We ran GGA-PBE on SnGe (space group Fmmm) (sheared by +0.75% between the [010] and [100] axes) (remark: without LO-TO splitting) and found that its top zone-centre optical mode is 192 cm-1.
We ran GGA-PBE on B2 WMo (space group Pm-3m) and found that its unit-cell edge length a is 3.172 angstrom, its mass density is 14.56 g/cc and its mean NN distance is 2.747 angstrom.
When Sn2Ge2SeTe3 (space group Cm) (-1% [001] uniaxial strain) is calculated with GGA-PBE (remark: doubtful: the gap is so narrow that the bands may be inverted), the electron effective mass is 0.29 mₑ.
We ran r²SCAN on BaNi2GeSn (space group I4mm) (remark: doubtful: it includes the strain energy of another functional's geometry) and found that its ΔHf is -0.42 eV atom⁻¹.